Calculated properties

r²SCAN+rVV10 with HSE06 band edges predicts that Cl_{S} in Ag₃TaS₄ (P4̄3m, No. 215) has a (+/-) defect level above the top of the valence band of 1.52 eV and a (+/-) defect level below the bottom of the conduction band of 1.26 eV.